Computed values

At the GGA-PBE level, a (010)-oriented IrWO<sub>5</sub> surface (Amm2, orthorhombic) (9.8 Å film) (remark: doubtful: it includes the strain energy of another functional's geometry) shows a surface energy σ of 0.72 J m⁻². According to SevenNet-0 (machine-learned potential), CuAlTe<sub>2</sub> (P3m1, trigonal) has an incompressibility of 48 GPa. According to GGA-PBEsol, neutral V<sub>Se</sub> in a sheet of GaSe (under -0.8% of biaxial strain in its plane, 36-atom cell) has an electron affinity of 4.60 eV. At the r²SCAN level, Zn<sub>Mg</sub> in ilmenite-type MgGeO<sub>3</sub> (1 in 8) shows a substitution energy E<sub>sub</sub> of 2.91 eV.